formula  symmetry  system  functional  remark  result
NdNi3C  Pm-3m, cubic  -  SevenNet-l3i5 (machine-learned potential)  -  V/N 12.9 Å3/atom
Sc2YAlO6  Cm, monoclinic  -  PBEsol  doubtful  effective mass of electrons 1.91 m_e
GaIn2BN4  Pm, monoclinic  -  PBEsol  -  reciprocal of the direction-averaged inverse hole effective mass 0.264 m_e
ordered WS0.75Se1.25  P3m1, trigonal  -  PBE+D3(BJ)  -  theoretical minimum direct band gap 1.272 eV
GeSi2N4  R3m, rhombohedral  at 8 GPa  TPSS  -  reciprocal of the direction-averaged inverse hole effective mass 0.856 m_e
Sc4InAlN6  C2/m  +1% uniaxial strain along [001]  PBE  doubtful  low-frequency dielectric constant 53.4
Nb5N6  P6_3/mcm, hexagonal  under biaxial strain of +2% in the (11-20) plane  PBE  doubtful  DOS near EF (about ±0.4 eV) 0.297 states/eV per atom
zinc(II) oxide  P4_2/mnm, tetragonal  at 6 GPa  LDA  -  lowest zone-centre optic mode frequency (negative when imaginary) -33.79 1/cm